Computed values

r2SCAN+rVV10 gives Nb on the vanadium site in Ba2VS4 (I4/mmm, #139) (1/5 substitution) a total spin moment per cell of 4.934 μ_B and a highest spin magnetic moment among all atomic sites of 1.228 μ_B.

BLYP gives a (11-20) film of CuIrS2 (about 14 Å thick (on the ordered crystal's own axes), with Ti for the outermost Ir) an E_vac − EF of 4.11 eV.

AM05 gives an AgCuF3(001) slab (Pnma, #62) (5.5 Å thick) an E_vac − EF of 6.12 eV.

DFT (PBEsol) predicts that the (101) surface of NbPt3Al2 (P4/mmm) (5.5 Å film) has a DOS near EF (about ±0.2 eV) of 0.553 states/eV per atom.